Simulation summary

- CaMnBr5Cl (P1): LDA largest spin moment on one atom 2.885 μB
- CuC2N2Se2 (P-1), on the lattice of CuC2N2S2: r2SCAN+D3(BJ) largest spin moment on one atom 0.498 μB
- CuSO4 (I-4), on the lattice of AgSO4: r2SCAN+D4 largest spin moment on one atom 0.720 μB [observed: unstrained CuSO4 (Pnma): ordered moment = 0.83 μB (for Cu, 4.2 K)]
- NiRe2O8 (P-3m1), +3% biaxial strain in the (0001) plane: HSE06 largest spin moment on one atom 1.779 μB